Computed values

At the the study of a defect (r2SCAN+rVV10, against HSE06's band edges, with one trapped carrier's self-interaction removed) level, S replacing Cl (SCl) in CuGaCOCl4 (space group P-1) shows an acceptor PL peak energy of 2.18 eV and a defect formation energy (DFE) with EF at the center of the band gap, under defect-favoring growth conditions of 1.05 eV.
According to r2SCAN+rVV10, CsRbPdGe2 (space group P42/mcm) has a mass per unit volume of 4.41 g cm⁻³, a ΔE vs. competing phases of 293 meV atom⁻¹, a cohesive energy Ec of 2.89 eV atom⁻¹ and a density of states at the Fermi energy of 0.51 per eV per atom.
According to DFT (r2SCAN), A15 Zr3Au (3 2 1) has an electron work function of 3.46 eV.
At the DFT (r2SCAN) level, Ag2BiO4 (space group C2/c) shows a mass per unit volume of 8.71 g cm⁻³, a ΔE vs. competing phases of 3 meV atom⁻¹ and a cohesive energy Ec of 3.33 eV atom⁻¹.
At the derived from HSE06, and from the study of self-trapping (r2SCAN, with the carrier's self-interaction removed), with any spin-orbit correction level, barium orthotellurate (space group P-1) shows a computed Eg (incl. any SOC shift) − small electron polaron level depth of 2.59 eV.
According to hybrid DFT (HSE06), strontium metatantalate (space group P-31m) has an enthalpy of formation of -3.11 eV atom⁻¹.
According to DD-r2SCANH with spin-orbit coupling, Mg5TeSe3S (space group P1) has a computed E_gap of 4.24 eV.
According to r2SCAN+rVV10, Li3AgZn2In2Al2S10 (space group P1) has a magnetic moment per atom of 0.00 μB/atom.
According to DFT (r2SCAN), Al2Si2O7 (space group C2/c) has a V/N of 10.5 Å³ per atom.
According to DFT (r2SCAN), Li2MgNi3O8 (space group R-3m) has a V/N of 9.4 Å³ per atom.
According to DFT (r2SCAN), V4Ni12Cu3Zn (space group P21/m) has a shear modulus of 91 GPa and a Young's modulus (Y) of 241 GPa.
According to DFT (r2SCAN), Pr23Mg4Pt7 (space group P63mc) has a V/N of 30.7 Å³ per atom.